formula; space group; method; mass density [g/cm³]; formation energy with respect to competing phases [meV per atom]; cohesive energy [eV atom⁻¹]; density of states at the Fermi energy [per eV per atom]
Sc₄Ir₃Zn; I4/mmm, tetragonal; r²SCAN; 10.08; 15; 5.82; 0.39